First-principles data

1. α-cristobalite SiO₂(101) with a single-silanol surface concentration of 4.9 × 10¹⁴ cm⁻², reaction O-SiH(NMe2)2* + NH2 → O-SiH(NMe2)(NMeCH2)* + NH3 (hydrogen abstraction by a radical; following O-H* + SiH(NMe2)3 → O-SiH(NMe2)2* + HNMe2; the grafted Si is bonded to one O of the surface), 1.63 nm² surface cell: transition-state theory on RPBE//r²SCAN+rVV10 (remark: not checked against measurements; depends by tenths of an eV on whether the radical is hydrogen-bonded; depends on whether the radical takes a hydrogen bond) log10 of the pseudo-first-order rate constant (s⁻¹) for reaction of a free site with the gas at 1 Torr and 100 °C 3.5, log10 of the pseudo-first-order rate constant (s⁻¹) for reaction of a free site with the gas at 1 Torr and 200 °C 3.4, log10 of the pseudo-first-order rate constant (s⁻¹) for reaction of a free site with the gas at 1 Torr and 300 °C 3.4, log10 of the pseudo-first-order rate constant (s⁻¹) for reaction of a free site with the gas at 1 Torr and 400 °C 3.4
2. Si(100)-(2×1), with one OH and one H on each dimer, and every OH on the same side of the row, reaction O-H* + SiCl4 → O-SiCl3* + HCl (first ligand exchange), 1.18 nm² cell: transition-state theory on r²SCAN+rVV10 (remark: this method missed its lab check on barriers) log10 of the pseudo-first-order rate constant (s⁻¹) for reaction of a free site with the gas at 1 Torr and 100 °C -2.8, log10 of the pseudo-first-order rate constant (s⁻¹) for reaction of a free site with the gas at 1 Torr and 200 °C -2.1, log10 of the pseudo-first-order rate constant (s⁻¹) for reaction of a free site with the gas at 1 Torr and 300 °C -1.6, log10 of the pseudo-first-order rate constant (s⁻¹) for reaction of a free site with the gas at 1 Torr and 400 °C -1.2, log_10 k(100 °C) for barrier crossing by the adsorbed reactant (k in s⁻¹) 4.3, log_10 k(200 °C) for barrier crossing by the adsorbed reactant (k in s⁻¹) 5.8